Computed values

supported Pt_2 cluster on bare β-phase Mo2N(001), most stable flat-lying geometry | DFT (PBEsol) (remark: the flat form may be barely stable, or a saddle) | minimum Pt-Pt interatomic distance in the cluster 2.46 Å | d_min to surface Mo 2.55 Å | cluster net charge from Bader analysis -0.80 e | cluster-projected net spin moment, Hirshfeld scheme 0.0 μB | energy to detach the cluster from the support with its shape held frozen (positive if bound) 7.32 eV
Cu(111)-supported Pt5 cluster, lowest-energy 3D or upright configuration | r2SCAN+rVV10 | minimum Pt-Pt interatomic distance in the cluster 2.62 Å | d_min to surface Cu 2.45 Å | cluster net charge from Bader analysis -1.13 e | cluster-projected net spin moment, Hirshfeld scheme 0.0 μB | energy to detach the cluster from the support with its shape held frozen (positive if bound) 10.48 eV